DFT results

| crystal | symmetry | case | method | step in an electron's potential energy across the fault (going towards the cation face) [eV] |
|---|---|---|---|---|
| boron nitride (BN) | No. 216 | ISF lying in the (111) plane, ε_xx = ε_yy = −2%, with x and y in the plane | HSE06 on r2SCAN geometries | 0.061 |
| boron arsenide (BAs) | No. 216 | ISF lying in the (111) plane | PBEsol on r2SCAN geometries | -0.061 |
| SiC | P63mc | inclusion of four cubically stacked layers on (0001), both faces together | PBEsol on r2SCAN geometries | -0.499 |
| aluminum arsenide (AlAs) | No. 216 | ISF lying in the (111) plane, biaxially stretched by 2% in the plane | HSE06 on r2SCAN geometries | 0.069 |
| cadmium telluride (CdTe) | No. 216 | ISF lying in the (111) plane, biaxially stretched by 2% in the plane | LDA on r2SCAN geometries | 0.019 |
| zinc sulfide (ZnS) | No. 216 | coherent (111) twin boundary, rotational twin, out-of-plane strain of −3%, with the work done against the resulting stress, held constant, included | HSE06 on r2SCAN geometries | 0.019 |
| gallium nitride (GaN) | No. 186 | I1-type BSF on (0001) | PBEsol on r2SCAN geometries | -0.087 |
| InP | P63mc | extrinsic stacking fault on (0001) | LDA on r2SCAN geometries | -0.022 |